DFT results

Formula, Space group, Case, Theory, Remark, Result
Y3ScIn4, P4/mmm, "(110) surface, 7.7 Å film", AM05, -, density of states within about 0.2 eV of the Fermi level 1.211 states/eV per atom
K2Po, Fm-3m, -, PBEsol, -, Poisson's ratio (Hill average) 0.294; longitudinal speed of sound in a polycrystal 2.473 km/s; transverse speed of sound in a polycrystal 1.337 km/s; elastic Debye temperature 122.8 K
monoclinic Hf4VS8Se2, #8, "isolated sheet, thickness of 2 layers", HSE06+D3(BJ), -, largest spin moment on one atom 1.123 μB
tetragonal Ca2Ir2GeSi, #99, "v_{Ir}^{0}, 24 atoms per supercell, pure elements as reference", MACE-MPA-0 (machine-learned potential), -, formation energy 1.86 eV
tetragonal Sr3ScIn12, #123, "v_{In}^{0} (site 5 of 5), simulation box of 32 atoms", WC, -, density of states within about 0.4 eV of the Fermi level 0.545 states/eV per atom
trigonal ordered Ga0.25Al0.75As, #156, "v_{As}^{0} (site 4 of 8), 64 atoms per supercell, pure elements as reference", PBEsol, -, formation energy 3.57 eV
orthorhombic CsSc2F7, #65, "F_{i}^{0}, 30 atoms per supercell, pure elements as reference", r²SCAN+D3(BJ), doubtful: it includes the strain energy of another functional's geometry, formation energy 0.23 eV
MgH4O2At2, C2/m, "N substituting for O, 1 in 8", r2SCAN, -, lattice constant a 8.655 Å; lattice constant b 9.414 Å; lattice constant c 4.348 Å; mean distance from the doped site to its 2 nearest neighbours 1.025 Å; change in volume per atom 0.530 %
PrTlTe2, R-3m, -, r²SCAN+SOC, -, magnetic moment 0.51 μB/atom
tetragonal CrPO5, #85, "isolated sheet, 1-layer slab", HISS, -, magnetic moment 0.14 μB/atom
tetragonal Mg4Pd5Au, #123, -, r2SCAN, -, lattice constant a 3.222 Å; lattice constant c 15.22 Å; density 8.682 g/cm³; mean distance to the nearest neighbour 2.717 Å; shortest distance between two atoms 2.679 Å
tetragonal Ru4Zn2GaGe, #123, -, MS1, -, density of states within about 0.4 eV of the Fermi level 0.987 states/eV per atom
cubic NbGaF6, #225, "(001) surface plane, thickness t = 9.0 Å", PBEsol, -, mean distance to the nearest neighbour 1.936 Å; distance between the film's outermost nuclei 7.563 Å; shortest distance between two atoms 1.859 Å
tetragonal scandium oxyfluoride, #92, "Cl_{O}, 12.5% Cl doping", PBEsol, -, net spin moment of the cell 1 μB; largest spin moment on one atom 0.212 μB
D019 WCo3, #194, "Al_{Co}, on 1 of 18 sublattice sites", HISS, -, density of states within about 0.4 eV of the Fermi level 0.394 states/eV per atom; spin polarisation near the Fermi level 19.85 %; net spin moment of the cell 29.43 μB; largest spin moment on one atom 1.908 μB
tetragonal NiAg8, #139, "H_{i}^{0}, simulation box of 27 atoms", PBEsol+DMFT, -, largest lasting moment of a d shell in the paramagnet 0.456 μB; largest instantaneous moment of a d shell 0.985 μB
hexagonal Sc3FeIn3Ge2, #189, "(10-10) surface plane, thickness t = 18.3 Å", PBEsol, -, mean distance to the nearest neighbour 2.697 Å; distance between the film's outermost nuclei 16.52 Å; shortest distance between two atoms 2.579 Å
Pb3O4, Pbam, "Tl substituting for Pb (site 1 of 2), 16.7% Tl", r2SCAN, -, lattice constant c 3.477 Å; mean distance from the doped site to its 6 nearest neighbours 2.290 Å; change in volume per atom -1.523 %
rhombohedral CaAgF3, #161, -, PBEsol, doubtful, hole mass (harmonic mean over directions) 6.628 m_e
trigonal SnGe4Si7, #156, -, r2SCAN, -, calculated gap between filled and empty levels 0.021 eV
monoclinic Au3CuIn, #14, "(001) surface plane, thickness t = 8.3 Å", r²SCAN+SOC, -, calculated band gap 0.00 eV
tetragonal La2AsTe, #123, -, PBEsol, -, elastic constant C13 16.03 GPa; elastic constant C33 173.7 GPa; elastic constant C44 19.87 GPa; Poisson's ratio (Hill average) 0.274; longitudinal speed of sound in a polycrystal 4.214 km/s; transverse speed of sound in a polycrystal 2.353 km/s
tetragonal RhCoP, #129, "(100) surface plane, thickness t = 8.8 Å", PBEsol, -, density of states within about 0.2 eV of the Fermi level 1.008 states/eV per atom
orthorhombic Fe2ZrO5, #63, "v_{Fe}^{0}, 48 atoms per supercell, pure elements as reference", PBEsol, -, formation energy 2.54 eV